r2SCAN meta-GGA run on hexagonal tantalum mononitride (TaN) in #187, Mn in solid solution, chemical potentials bounded by the elemental phases or spontaneous vacancy formation, competing compounds not considered (remark: not checked against measurements) finished: equilibrium activation energy of diffusion as an interstitial, from its most stable site (Ta-rich) = 9.79 eV, equilibrium activation energy of diffusion as an interstitial, from its most stable site (N-rich) = 12.45 eV
ωB97M-V/SMD//B3LYP-D4 run on silicon nitride wet-etch step in which aqueous HF with H3PO4 breaks the Si-N bond of the model cluster Si(OH)F2-NHSiH3, explicit solvation by 3 extra waters, 1 molar etchant in preassociated form, associative channel, distinct from the lowest channel identified (remark: this method missed its lab check; rough, as a constrained structure stands in for a saddle; ωB97M-V's Si-N barriers are far below those from measured etch rates) finished: Gibbs energy barrier at 25 °C (largest rise from the reactants or any minimum reached first) = 43.7 kJ/mol
rev-vdW-DF2 run on Si2Cl6 adsorbed on Co/Si-terminated CoSi(100) precovered with 2.6 Me-amd per nm², 1.56 nm² cell, Me-amd: N,N'-dimethylacetamidinate finished: net Bader charge on the adsorbate = -0.88 e, work function change on adsorption = 1.19 eV, highest harmonic wavenumber of the adsorbate = 534 cm-1
PBE0-D3(BJ)//ωB97X-D3(BJ) run on post-reaction complex of the gas-phase protolysis MoHCl3 + H2 → MoH2Cl2 + HCl, triplet spin state (remark: not checked against measurements) finished: enthalpy at 298 K relative to the separated reactants = 105.6 kJ/mol
r2SCAN meta-GGA run on cubic cobalt disilicide (CoSi2) in #225, interstitial indium (In_i) diffusion finished: Bader charge of In (at the transition state) = 0.34 e, magnetic moment of In (at the transition state) = 0 μB, relaxation volume (at the transition state) = 26.2 Å³, shortest In-Si distance (at the transition state) = 2.53 Å, shortest In-Co distance (at the transition state) = 2.63 Å
HSE06 ΔSCF run on Si3N4 on the polar faces of Al0.25Ga0.75N, Si atom (bonded to 2 N at 1.81 to 1.84 Å and 2 Si at 2.25 to 2.31 Å; 1.1 Å from the defect's centre; 3.7 Å into the amorphous Si3N4 from the interface at the N face (000-1) of Al0.25Ga0.75N) at an N vacancy (charge 0; spin moment 1 μB; 3.7 Å into the amorphous Si3N4 from the interface at the N face (000-1) of Al0.25Ga0.75N) in a stack (remark: atoms' shifts narrowly missed their lab check; one small model of the interface; the mean of any spin-split line; the carrier is trapped on other atoms nearby; the frozen core made Si's shifts 12% too large in test molecules) finished: core-level Si 2p binding-energy shift (relative to the same atom without the defect) = -1.47 eV
rev-vdW-DF2 run on one carbon atom incorporated on the aluminum sublattice in the outermost plane of the aluminum-terminated (100) face of NiAl, C moves off-site on relaxation (remark: this method missed its lab check on pure metals; the clean slab may be magnetic) finished: substitution energy (C taken from gaseous CH4 minus 2 H2, Al returned to solid Al) = 2.68 eV
r2SCAN meta-GGA run on amorphous Ga-Zn oxide (Ga:Zn = 1:1), hydroxyl's H at an O vacancy holding two H (charge +2) (remark: such values missed their lab check, which had only other elements; a learned potential made the glass; some sites include a lasting rearrangement of the glass) finished: size of the quadrupole coupling C_Q of ²H (mean over 8 sites) = 0.269 MHz, size of the quadrupole coupling C_Q of ²H (lowest of 8 sites) = 0.242 MHz, size of the quadrupole coupling C_Q of ²H (highest of 8 sites) = 0.300 MHz, scatter (1σ) of the size of the quadrupole coupling C_Q of ²H (over 8 sites) = 0.018 MHz, size of the quadrupole coupling C_Q of ²H (mean over the 3 sites where its O is bonded to 2 Ga) = 0.273 MHz, size of the quadrupole coupling C_Q of ²H (mean over the 3 sites where its O is bonded to 3 Zn) = 0.254 MHz